Simulation summary

formula & symmetry & case & functional & remark & electron affinity [eV] & expt. \\
\hline
rubidium borohydride & - & (001)-oriented slab, ~10 Å thick, indexed on the ordered crystal's axes, outermost H replaced by Cl & revPBE & - & 2.54 & - \\
vanadium platinum selenide VPt$_2$Se$_6$ & C2/m, No. 12 & two-dimensional crystal, 2 layers thick & PBE+D3(BJ) & doubtful: the cells may differ in a second way, such as a distortion that only some of them made, so their differences needn't come from the stated change & 4.76 & - \\
(11-20)-oriented ordered In$_{0.5}$Ga$_{0.5}$As surface & P3m1, No. 156 & 10.5 Å thick & PBE & - & 4.17 & - \\
vanadium tin oxide VSnO$_4$ & Cmmm, No. 65 & (100) facet, 6.5 Å thick & PBEsol & - & 6.12 & - \\
(11-20)-oriented rhombohedral germanium telluride surface & - & 16.9 Å thick & PBEsol & - & 4.13 & GeTe (R3m): electron affinity = 4.2 eV (2e+20 carriers per cm³, from Al-Al2O3-GeTe junction, tunnelling) \\
(111)-oriented lithium oxide surface & Fm-3m, No. 225 & 10.6 Å thick & PBEsol & - & 0.91 & - \\
(11-20)-oriented silver gallium oxide surface & P3m1, No. 156 & 6.3 Å thick & PBEsol & - & 5.32 & - \\
Sc2InN3 & I4/mmm & (110) surface, 4.5 Å film & LDA & - & 3.18 & - \\